Simulation summary

formula	case	functional	remark	BE(Ir 4f7/2) relative to the Fermi edge with single-line experimental calibration [eV]	Ir 4f7/2 binding energy shift relative to the substrate peak [eV]
Ir(111) (clean surface)	surface Ir atom (bonded to 9 Ir, and to Ti of the adsorbate; 0.1 Å above the adsorbate-free surface's top heavy atom; one of 2 alike) beside the adsorbed product of the step Ti(NMe2)3* → Ti(NMe2)2* + NMe2* (earlier: Ti(NMe2)4 dissociates at its bond to NMe2), surface concentration Γ = 0.98 nm⁻²	PBEsol ΔSCF on r2SCAN+rVV10 geometries	its lab check passed, but had no case like this; the product may have lower forms	60.35	-0.46